Computed values

compound; space group; functional; result
MgAg6Zn; P4/mmm; r2SCAN; "position of the reflectivity dip 410 nm; minimum reflectance of the dip 50 %"
C11H10N2O5; P-1; r²SCAN+rVV10 shifted to the HSE06 gap; "long-wavelength limit of the optical refractive index n∞ 1.75; electronic part of the relative permittivity (εel) 3.06; n at 589 nm 1.80; birefringence in the long-wavelength limit 0.286; birefringence value (Δn) at λ = 589 nm 0.334; Abbe number 20"
AgCuSe; Cmcm; r2SCAN; "dNN(Cu–Se) 2.38 angstrom; dNN(Ag–Se) 2.56 angstrom"
PbCuScSe3; Cmcm; r2SCAN; "E_above_hull 2 meV per atom; cohesive energy of the solid 4.14 eV/atom; ρ 6.80 g/cm3; ΔHf (incl. SOC) -1.044 eV/atom"
Sc2CoNiGa4; Amm2; r2SCAN; "reflectance (λ = 450 nm) 49 %; reflectance (λ = 550 nm) 50 %; reflectance (λ = 633 nm) 54 %; reflectance (λ = 650 nm) 55 %"
SrCuSb; P-6m2; r²SCAN+rVV10; "abs. cross section per particle volume (small sphere in water, 400–700 nm) 12 μm²/μm³; abs. cross section per particle volume (small sphere in water, 700–1350 nm) 0.35 μm²/μm³"
LaInWO6; P-31c; r²SCAN shifted to the HSE06 gap; "long-wavelength limit of the optical refractive index n∞ 2.09; electronic part of the relative permittivity (εel) 4.36; n at 589 nm 2.15; birefringence in the long-wavelength limit 0.068; birefringence value (Δn) at λ = 589 nm 0.075; Abbe number 23"
Zr3TaN4; R-3m; r2SCAN; ρλ along the worst axis 8.02 ×10⁻¹⁶ Ω m²